Calculated properties

Ni5Cu3 intermetallic [Cmmm]
functional: hybrid DFT (HSE06)
remark: doubtful: it relaxed to a cell whose proportions differ from the given one's by over 8%
density of states N(E) averaged over approximately EF ± 0.2 eV: 0.308 states/eV per atom
spin polarization near the Fermi level: -27.28 %
maximum spin magnetic moment on a single atom: 0.926 Bohr magnetons

MnP-type nickel monosilicide
functional: PBEsol+DMFT
largest paramagnetic-state d-shell local moment at long times: 0.012 Bohr magnetons
largest instantaneous d-shell magnetic moment: 0.972 Bohr magnetons
quasiparticle mass enhancement: 1.105